| formula | space group | system | theory | remark | E(2-/4-) - E$_{VBM}$ [eV] | E$_{CBM}$ - E(2-/4-) [eV] |
|---|---|---|---|---|---|---|
| HfZrO4 | Pc | Ga on Hf's site next to Sc on Hf's site, an ordered alloy | HSE06 | Ga_Hf–Sc_Hf(-4) can rearrange into a lower defect; some electrons of Ga_Hf–Sc_Hf(-4) may be the host's own; the host may rearrange around Ga_Hf–Sc_Hf(-4) | 5.40 | 0.18 |